1. rhombohedral Y2Sc3In2N7 (space group R3m), +1% biaxial strain in the (0001) plane, other dimensions held: DFT-PBEsol mean distance to the nearest neighbour 2.310 Å, shortest distance from In to its first shell of neighbours 2.340 Å, longest distance from In to its first shell of neighbours 2.358 Å